one V atom on free-standing graphene with a six-atom hole (one ring), where it lands / r²SCAN+rVV10 (remark: this method missed its lab check) / out-of-plane distance from the centre plane of the sheet: 0.00 Å
(110) face of bare molybdenum, ordered monolayer of the amine C12H27N (R-NH2 → RNH2*, R = dodecyl), 4.09 molecules per nm², 2 per cell / rev-vdW-DF2 / number of gauche defects in the tails: 0 per cell / mean number of surface anchoring bonds: 1 per molecule / average distance from the adsorbate's N to the surface Mo atoms it is bonded to: 2.33 Å
ring opening of Si(OH)₂O(SiH₂O)₂, a cluster model of strained SiO₂, by HF₂⁻ in aqueous solution at the Si–O bond of Si(OH)₂-O, 3 further explicit waters, etchant at 1 mol/L, associative path / ωB97M-V/SMD//B3LYP-D4 (remark: this method missed its lab check) / Gibbs free energy of association of the separated reactants into the reactant complex at 25 °C: 14.4 kJ mol⁻¹ / Gibbs energy of activation Δ‡G for TS1 measured from the isolated reactants (formation of the Si-F bond, 25 °C): 38.4 kJ mol⁻¹ / G(adduct intermediate) − G(separated reactants) at 25 °C: 28.0 kJ mol⁻¹ / G_rel of transition state 2 (H transfer and Si–O bond rupture, 25 °C, zero at the isolated reactants): 32.3 kJ mol⁻¹ / free energy of the product complex with respect to the isolated reactants at 25 °C: -5.5 kJ mol⁻¹
decomposition of adsorbed MoO₂(NH)Br to adsorbed MoO₂Br and NH over the Mo/N-terminated (001) surface of β-Mo₂N / harmonic transition-state theory on RPBE//rev-vdW-DF2 (remark: the program warned about an electronic state) / log10 k_fwd (s⁻¹) at 200 °C: 2.6 / log10 k_fwd (s⁻¹) at 300 °C: 4.5 / log10 k_fwd (s⁻¹) at 400 °C: 5.9
pair of neutral Na and Xe atoms in vacuum, lowest electronic state found, positive if the Xe end is positive / scalar-relativistic r²SCAN / μ(R = 1.2 Å): 3.19 D / μ(R = 1.3 Å): 3.02 D / μ(R = 1.4 Å): 2.91 D / μ(R = 1.5 Å): 2.89 D / μ(R = 1.6 Å): 2.95 D / μ(R = 1.8 Å): 3.22 D
atomic O adsorbed on Ir(111) precovered with 3.1 acac per nm², 1.61 nm² cell, acac: acetylacetonate / RPBE//rev-vdW-DF2 (remark: the same calculation in rev-vdW-DF2 missed its lab check on clean surfaces; the layer rearranges into a lower form than its reference; the search may have missed a lower arrangement of the layer; the clean surface's cell may differ in width) / change in adsorption energy relative to the clean surface (positive = weaker binding): 0.29 eV
amorphous In-Ga-Zn-O (In:Ga:Zn = 5:1:3), O atom (bonded to 2 In and 1 Zn; 1.71 Å from the defect) at interstitial H (charge +1; as a hydroxyl; nearest metals Zn at 2.4 Å, In at 2.6 Å, Ga at 2.6 Å, In at 2.8 Å and In at 3.1 Å) / r²SCAN (remark: such values missed their lab check; a learned potential made the glass; the sign means little, as η is near 1) / C_Q (e²qQ/h) of ¹⁷O: 4.46 MHz / EFG asymmetry parameter η: 0.94
gaseous AlMe(NiPr2), name: (diisopropylamido)(methyl)aluminium / ωB97M-V//ωB97X-D3(BJ) (remark: not checked against measurements) / IP_vert: 6.69 eV / adiabatic IP: 5.33 eV / vertical electron affinity EA_v: 0.67 eV / EA (adiabatic): 1.06 eV / vertical detachment energy of the anion: 1.34 eV